{"formula": "Cs2RbInCl4", "sg": "P2/m", "xc": "r2SCAN+rVV10", "conduction-band density-of-states effective mass [m₀]": 0.85, "effective conduction band density of states (300 K) [cm^-3]": 2e+19, "energy separation to the next conduction band [eV]": 0.73, "effective hole mass [m₀]": 2.9, "hole DOS mass m_dh [m₀]": 3.0, "300 K effective density of valence-band states N_V [cm^-3]": 1.3e+20}
{"formula": "RbY2InSe4", "sg": "P-6m2", "xc": "r2SCAN+rVV10", "conduction-band density-of-states effective mass [m₀]": 2.3, "effective conduction band density of states (300 K) [cm^-3]": 9e+19, "energy separation to the next conduction band [eV]": 0.15, "effective hole mass [m₀]": 0.73, "hole DOS mass m_dh [m₀]": 1.4, "300 K effective density of valence-band states N_V [cm^-3]": 4.2e+19}
{"formula": "HgCrSbCl6", "sg": "P312", "xc": "r2SCAN+U+rVV10", "conduction-band density-of-states effective mass [m₀]": 11, "effective conduction band density of states (300 K) [cm^-3]": 8.7e+20, "energy distance to the next-lowest conduction band with the same spin orientation [eV]": 0.00, "effective hole mass [m₀]": 3.8, "hole DOS mass m_dh [m₀]": 3.4, "300 K effective density of valence-band states N_V [cm^-3]": 1.5e+20}
{"formula": "Bi4ZnO9", "sg": "P2/c", "xc": "r2SCAN", "conduction-band density-of-states effective mass [m₀]": 2.2, "effective conduction band density of states (300 K) [cm^-3]": 8.4e+19, "energy separation to the next conduction band [eV]": 0.31, "effective hole mass [m₀]": 4.7, "hole DOS mass m_dh [m₀]": 9.9, "300 K effective density of valence-band states N_V [cm^-3]": 7.9e+20}
{"formula": "BiGaCr2S6", "sg": "P2_1/m", "xc": "r2SCAN", "conduction-band density-of-states effective mass [m₀]": 5.0, "effective conduction band density of states (300 K) [cm^-3]": 2.8e+20, "energy distance to the next-lowest conduction band with the same spin orientation [eV]": 0.00, "effective hole mass [m₀]": 1.8, "hole DOS mass m_dh [m₀]": 1.3, "300 K effective density of valence-band states N_V [cm^-3]": 3.8e+19}
{"formula": "Na2MnSnSe4", "sg": "I-4", "xc": "r2SCAN+rVV10", "conduction-band density-of-states effective mass [m₀]": 0.51, "effective conduction band density of states (300 K) [cm^-3]": 9e+18, "energy distance to the next-lowest conduction band with the same spin orientation [eV]": 0.14, "effective hole mass [m₀]": 4.6, "hole DOS mass m_dh [m₀]": 6.8, "300 K effective density of valence-band states N_V [cm^-3]": 4.5e+20}
{"formula": "CsTlAg2Br4", "sg": "I222", "xc": "r2SCAN+rVV10", "conduction-band density-of-states effective mass [m₀]": 1.4, "effective conduction band density of states (300 K) [cm^-3]": 4.4e+19, "energy separation to the next conduction band [eV]": 1.42, "effective hole mass [m₀]": 0.74, "hole DOS mass m_dh [m₀]": 0.85, "300 K effective density of valence-band states N_V [cm^-3]": 2e+19}
{"formula": "Ba2CmTaO6", "sg": "R-3", "xc": "r2SCAN", "conduction-band density-of-states effective mass [m₀]": 2.6, "effective conduction band density of states (300 K) [cm^-3]": 1e+20, "energy distance to the next-lowest conduction band with the same spin orientation [eV]": 0.04, "effective hole mass [m₀]": 6.5, "hole DOS mass m_dh [m₀]": 7.4, "300 K effective density of valence-band states N_V [cm^-3]": 5.1e+20}
{"formula": "K2Sc2As2O", "sg": "I4/mmm", "xc": "r2SCAN", "conduction-band density-of-states effective mass [m₀]": 0.95, "effective conduction band density of states (300 K) [cm^-3]": 2.3e+19, "energy separation to the next conduction band [eV]": 1.17, "effective hole mass [m₀]": 0.91, "hole DOS mass m_dh [m₀]": 2.5, "300 K effective density of valence-band states N_V [cm^-3]": 1e+20}
{"formula": "Ba2LaNbO6", "sg": "Fm-3m", "xc": "r2SCAN", "conduction-band density-of-states effective mass [m₀]": 4.1, "effective conduction band density of states (300 K) [cm^-3]": 2.1e+20, "energy separation to the next conduction band [eV]": 0.00, "effective hole mass [m₀]": 2.3, "hole DOS mass m_dh [m₀]": 12, "300 K effective density of valence-band states N_V [cm^-3]": 1.1e+21}
{"formula": "Mn3Pa2O8", "sg": "C2/m", "xc": "r2SCAN+U", "conduction-band density-of-states effective mass [m₀]": 3.9, "effective conduction band density of states (300 K) [cm^-3]": 2e+20, "energy distance to the next-lowest conduction band with the same spin orientation [eV]": 0.07, "effective hole mass [m₀]": 10, "hole DOS mass m_dh [m₀]": 9.3, "300 K effective density of valence-band states N_V [cm^-3]": 7.1e+20}
{"formula": "(NH4)2ReBr6", "sg": "Fm-3m", "xc": "r2SCAN+rVV10", "conduction-band density-of-states effective mass [m₀]": 2.2, "effective conduction band density of states (300 K) [cm^-3]": 8.3e+19, "energy distance to the next-lowest conduction band with the same spin orientation [eV]": 0.20, "effective hole mass [m₀]": 1.8, "hole DOS mass m_dh [m₀]": 2.8, "300 K effective density of valence-band states N_V [cm^-3]": 1.2e+20}
{"formula": "hafnium germanate", "sg": "I4_1/amd", "xc": "r2SCAN", "conduction-band density-of-states effective mass [m₀]": 0.49, "effective conduction band density of states (300 K) [cm^-3]": 8.5e+18, "energy separation to the next conduction band [eV]": 1.33, "effective hole mass [m₀]": 2.6, "hole DOS mass m_dh [m₀]": 4.3, "300 K effective density of valence-band states N_V [cm^-3]": 2.2e+20}
{"formula": "Cs2LiGeCl5", "sg": "Cmc2_1", "xc": "r2SCAN+rVV10", "conduction-band density-of-states effective mass [m₀]": 2.6, "effective conduction band density of states (300 K) [cm^-3]": 1.1e+20, "energy separation to the next conduction band [eV]": 0.00, "effective hole mass [m₀]": 3.4, "hole DOS mass m_dh [m₀]": 6.1, "300 K effective density of valence-band states N_V [cm^-3]": 3.8e+20}
{"formula": "FeV2Se4", "sg": "Cm", "xc": "r2SCAN", "conduction-band density-of-states effective mass [m₀]": 1.9, "effective conduction band density of states (300 K) [cm^-3]": 6.3e+19, "energy distance to the next-lowest conduction band with the same spin orientation [eV]": 0.20, "energy distance to the bottom of the conduction band of opposite spin [eV]": 0.70, "effective hole mass [m₀]": 1.7, "hole DOS mass m_dh [m₀]": 2.0}
{"formula": "IrPSe", "sg": "Pmn21", "xc": "r2SCAN", "conduction-band density-of-states effective mass [m₀]": 1.3, "effective conduction band density of states (300 K) [cm^-3]": 3.5e+19, "energy separation to the next conduction band [eV]": 0.00, "effective hole mass [m₀]": 0.38, "hole DOS mass m_dh [m₀]": 0.65, "300 K effective density of valence-band states N_V [cm^-3]": 1.3e+19}
{"formula": "PbInO(AsO4)", "sg": "C2/c", "xc": "r2SCAN", "conduction-band density-of-states effective mass [m₀]": 3.2, "effective conduction band density of states (300 K) [cm^-3]": 1.5e+20, "energy separation to the next conduction band [eV]": 0.50, "effective hole mass [m₀]": 4.0, "hole DOS mass m_dh [m₀]": 7.6, "300 K effective density of valence-band states N_V [cm^-3]": 5.2e+20}
{"formula": "Mg2MnAsO6", "sg": "P1", "xc": "r2SCAN+U", "conduction-band density-of-states effective mass [m₀]": 7.0, "effective conduction band density of states (300 K) [cm^-3]": 4.7e+20, "energy distance to the next-lowest conduction band with the same spin orientation [eV]": 1.53, "effective hole mass [m₀]": 11, "hole DOS mass m_dh [m₀]": 18, "300 K effective density of valence-band states N_V [cm^-3]": 1.9e+21}
{"formula": "C10H4O2S2", "sg": "P21/c", "xc": "r2SCAN+rVV10", "conduction-band density-of-states effective mass [m₀]": 4.2, "effective conduction band density of states (300 K) [cm^-3]": 2.1e+20, "energy separation to the next conduction band [eV]": 0.00, "effective hole mass [m₀]": 3.5, "hole DOS mass m_dh [m₀]": 4.8, "300 K effective density of valence-band states N_V [cm^-3]": 2.6e+20}
{"formula": "Cs2PbZnO4", "sg": "I-4", "xc": "r2SCAN", "conduction-band density-of-states effective mass [m₀]": 0.43, "effective conduction band density of states (300 K) [cm^-3]": 7e+18, "energy separation to the next conduction band [eV]": 3.75, "effective hole mass [m₀]": 1.9, "hole DOS mass m_dh [m₀]": 1.8, "300 K effective density of valence-band states N_V [cm^-3]": 6.3e+19}
{"formula": "Cs2TlBr3", "sg": "C2/m", "xc": "r2SCAN+rVV10", "conduction-band density-of-states effective mass [m₀]": 0.65, "effective conduction band density of states (300 K) [cm^-3]": 1.3e+19, "energy separation to the next conduction band [eV]": 0.78, "effective hole mass [m₀]": 5.6, "hole DOS mass m_dh [m₀]": 8.4, "300 K effective density of valence-band states N_V [cm^-3]": 6.1e+20}
{"formula": "C13H14F3NO3", "sg": "P2_1", "xc": "r2SCAN+rVV10", "conduction-band density-of-states effective mass [m₀]": 8.5, "effective conduction band density of states (300 K) [cm^-3]": 6.3e+20, "energy separation to the next conduction band [eV]": 0.06, "effective hole mass [m₀]": 7.9, "hole DOS mass m_dh [m₀]": 6.2, "300 K effective density of valence-band states N_V [cm^-3]": 3.9e+20}
{"formula": "Rb2Li14Pb3O14", "sg": "Immm", "xc": "r2SCAN", "conduction-band density-of-states effective mass [m₀]": 0.59, "effective conduction band density of states (300 K) [cm^-3]": 1.1e+19, "energy separation to the next conduction band [eV]": 1.02, "effective hole mass [m₀]": 4.1, "hole DOS mass m_dh [m₀]": 6.3, "300 K effective density of valence-band states N_V [cm^-3]": 3.9e+20}
{"formula": "C4H6F4Li2N2O11S4", "sg": "P-1", "xc": "r2SCAN+rVV10", "conduction-band density-of-states effective mass [m₀]": 17, "effective conduction band density of states (300 K) [cm^-3]": 1.7e+21, "energy separation to the next conduction band [eV]": 0.00, "hole DOS mass m_dh [m₀]": 24, "300 K effective density of valence-band states N_V [cm^-3]": 2.9e+21, "E(VB) − E(VB−1) [eV]": 0.00}
{"formula": "CsLiHg2Br6", "sg": "R-3", "xc": "r2SCAN+rVV10", "conduction-band density-of-states effective mass [m₀]": 0.54, "effective conduction band density of states (300 K) [cm^-3]": 9.8e+18, "energy separation to the next conduction band [eV]": 0.69, "effective hole mass [m₀]": 3.0, "hole DOS mass m_dh [m₀]": 10, "300 K effective density of valence-band states N_V [cm^-3]": 8.1e+20}
{"formula": "BaGeF4", "sg": "P4/nmm", "xc": "r2SCAN+rVV10", "conduction-band density-of-states effective mass [m₀]": 1.8, "effective conduction band density of states (300 K) [cm^-3]": 6e+19, "energy separation to the next conduction band [eV]": 0.00, "effective hole mass [m₀]": 2.5, "hole DOS mass m_dh [m₀]": 6.6, "300 K effective density of valence-band states N_V [cm^-3]": 4.3e+20}
{"formula": "Cs2Ba2(CO3)3", "sg": "I213", "xc": "r2SCAN", "conduction-band density-of-states effective mass [m₀]": 2.9, "effective conduction band density of states (300 K) [cm^-3]": 1.3e+20, "energy separation to the next conduction band [eV]": 0.00, "effective hole mass [m₀]": 9.6, "hole DOS mass m_dh [m₀]": 14, "300 K effective density of valence-band states N_V [cm^-3]": 1.3e+21}
{"formula": "FePtCl6·6H2O", "sg": "P-1", "xc": "r2SCAN+U+rVV10", "conduction-band density-of-states effective mass [m₀]": 29, "effective conduction band density of states (300 K) [cm^-3]": 3.8e+21, "energy distance to the next-lowest conduction band with the same spin orientation [eV]": 0.00, "energy distance to the bottom of the conduction band of opposite spin [eV]": 0.00, "hole DOS mass m_dh [m₀]": 18, "300 K effective density of valence-band states N_V [cm^-3]": 2e+21}
{"formula": "SrCu2GeSe4", "sg": "Pmn2_1", "xc": "r2SCAN+rVV10", "conduction-band density-of-states effective mass [m₀]": 0.17, "effective conduction band density of states (300 K) [cm^-3]": 1.7e+18, "energy separation to the next conduction band [eV]": 0.74, "effective hole mass [m₀]": 0.87, "hole DOS mass m_dh [m₀]": 1.7, "300 K effective density of valence-band states N_V [cm^-3]": 5.6e+19}
{"formula": "Ce2GeAt2", "sg": "P-3m1", "xc": "r2SCAN+rVV10", "conduction-band density-of-states effective mass [m₀]": 1.2, "effective conduction band density of states (300 K) [cm^-3]": 3.5e+19, "energy distance to the next-lowest conduction band with the same spin orientation [eV]": 0.00, "hole DOS mass m_dh [m₀]": 31, "300 K effective density of valence-band states N_V [cm^-3]": 4.3e+21, "separation of the two highest valence bands in the VBM spin channel [eV]": 0.00}
{"formula": "Sr4LaMn5O15", "sg": "C2/m", "xc": "r2SCAN+U", "conduction-band density-of-states effective mass [m₀]": 1.1, "effective conduction band density of states (300 K) [cm^-3]": 3.1e+19, "energy distance to the next-lowest conduction band with the same spin orientation [eV]": 0.18, "effective hole mass [m₀]": 0.21, "hole DOS mass m_dh [m₀]": 1.1, "300 K effective density of valence-band states N_V [cm^-3]": 3e+19}
{"formula": "Rb2CaEuSb2", "sg": "P-4m2", "xc": "r2SCAN+rVV10", "conduction-band density-of-states effective mass [m₀]": 1.3, "effective conduction band density of states (300 K) [cm^-3]": 3.8e+19, "energy distance to the next-lowest conduction band with the same spin orientation [eV]": 0.00, "separation of the two highest valence bands in the VBM spin channel [eV]": 0.00}